DFT results

Calculations on Sr4PS2Cl in Cmmm with r2SCAN yield a formation energy of -2.20 eV per atom.
Calculations on Li5CuS3 in I-4m2 with r2SCAN yield a formation energy of -1.29 eV per atom.